Sn$_2$Zn$_6$La$_2$Ge (space group Amm2) by LAK (remark: doubtful: it includes the strain energy of another functional's geometry) → formation energy -0.38 eV/atom
Al$_3$PdNi$_2$Y$_3$ (space group P-6) by LDA → formation energy -0.74 eV/atom
Ga$_3$InSb$_4$ (space group Amm2) by PET-OMat-S (machine-learned potential) → formation energy -0.12 eV/atom
AlGa$_4$P$_4$As (space group Cm) by r²SCAN → formation energy -0.55 eV/atom
cesium monosilicide (CsSi) (space group Cmcm) by SCAN (remark: doubtful: it includes the strain energy of another functional's geometry) → formation energy 0.04 eV/atom
CoFeTaSc (space group P4mm) by SevenNet-l3i5 (machine-learned potential) → formation energy -0.31 eV/atom
ScAlO3 (space group R3m) by PBEsol → formation energy -3.35 eV/atom
Hf2ZrSnO8 (space group Immm) by MACE-MPA-0 (machine-learned potential) → formation energy -3.16 eV/atom